First-principles data

formula, symmetry, system, functional, result
GeSi2C2Sn, P63mc, "Sb substituting for Sn, 1 in 8", LDA, density of states within about 0.4 eV of the Fermi level 0.170 states/eV per atom
ZnPt₂MgBa, #119, "Ir incorporated on the Pt sublattice (Ir_Pt), site fraction 1/10", r2SCAN, density of states within about 0.4 eV of the Fermi level 0.337 states/eV per atom
Ti5In2Sb, I4/mmm, "neutral Sb vacancy, 32-atom cell", r2SCAN+SOC, density of states within about 0.4 eV of the Fermi level 0.986 states/eV per atom
AgNi₃Co₄, #115, "Pd incorporated on the Co sublattice (Pd_Co) (site 3 of 3), site fraction 1/16", r2SCAN, density of states within about 0.4 eV of the Fermi level 0.911 states/eV per atom; spin polarisation near the Fermi level -69.81 %; net spin moment of the cell 35.87 μB; largest spin moment on one atom 2.005 μB